{"compound": "NiZn2H4", "space_group": "Cmmm", "method": "GGA-PBE", "calculated band gap [eV]": 0.00}
{"compound": "rhombohedral iron(III) fluoride", "space_group": "R-3c", "method": "revPBE", "remark": "not the ground state", "calculated band gap [eV]": 0.34}
{"compound": "ZnSnS2", "space_group": "Pm", "system": "uniaxial [100] strain of +2%", "method": "LDA", "calculated band gap [eV]": 0.00}
{"compound": "Pb2ZrTiO6 (PZT 50/50)", "space_group": "I4/m", "method": "r2SCAN0", "calculated band gap [eV]": 4.51}
{"compound": "Ta2O5 (tantala)", "space_group": "Cmmm", "method": "rVV10", "calculated band gap [eV]": 2.23, "observed": "Ta2O5 (phase not stated): band gap 3.9 eV"}
{"compound": "AlGa3In2P6", "space_group": "Cm", "system": "under an applied pressure of 6 GPa", "method": "LDA", "calculated band gap [eV]": 0.00}
{"compound": "As4Se4BrClI2", "system": "sheet", "method": "HSEsol", "remark": "doubtful: the k-points may have missed a band edge, or a crossing of bands", "calculated band gap [eV]": 1.88}
{"compound": "SnGeSeTe", "system": "two-dimensional crystal, uniaxially strained by -1.6% along a shortest lattice vector", "method": "rev-vdW-DF2", "calculated band gap [eV]": 0.46}